Calculated properties

Meep, on r2SCAN predicts that Tb4IrAg in F-43m, No. 216 has a dense L/S contrast of the mask of 94.8 % and a mask ΔBF between two pitches of 10.2 nm. Meep, on r2SCAN gives NiRh6Ga5 in Immm a dense L/S contrast of the mask of 99.1 % and a mask ΔBF between two pitches of 7.0 nm. Meep, on r2SCAN gives Ti3GaO in Pm-3m, No. 221 a dense L/S contrast of the mask of 91.5 % and a mask ΔBF between two pitches of 13.8 nm. Meep, on r2SCAN+rVV10 gives BaAg3Al2 in P6/mmm, No. 191 a dense L/S contrast of the mask of 94.5 % and a mask ΔBF between two pitches of 13.9 nm. Meep, on r2SCAN gives Sr2Ir2Ge in Immm, No. 71 a dense L/S contrast of the mask of 96.1 % and a mask ΔBF between two pitches of 7.6 nm. Meep, on r2SCAN gives Sc5ZrCo4 in P4/mmm, No. 123 a dense L/S contrast of the mask of 93.2 % and a mask ΔBF between two pitches of 13.8 nm. Meep, on r2SCAN gives NpIn3 in Pm-3m, No. 221 a dense L/S contrast of the mask of 92.4 % and a mask ΔBF between two pitches of 14.0 nm. Meep, on r2SCAN predicts that PtAu7 in Fm-3m has a dense L/S contrast of the mask of 99.0 % and a mask ΔBF between two pitches of 6.0 nm. Meep, on r2SCAN+rVV10 gives MgAgBi in F-43m, No. 216 a dense L/S contrast of the mask of 93.8 % and a mask ΔBF between two pitches of 17.2 nm. Meep, on r2SCAN gives PtSc2O4 in I4/mmm, No. 139 a dense L/S contrast of the mask of 99.7 % and a mask ΔBF between two pitches of 13.6 nm. Meep, on r2SCAN predicts that La9In3C2 in P4/mmm, No. 123 has a dense L/S contrast of the mask of 93.5 % and a mask ΔBF between two pitches of 13.8 nm. Meep, on r2SCAN predicts that CoBe2 in Cmcm, No. 63 has a dense L/S contrast of the mask of 96.0 % and a mask ΔBF between two pitches of 7.5 nm.